* cubic CoPdSi [F-43m, No. 216]: LDA average volume per atom 13.1 Å3/atom
* monoclinic Ca2PbI6 [C2/m, No. 12]: rVV10 average volume per atom 41.3 Å3/atom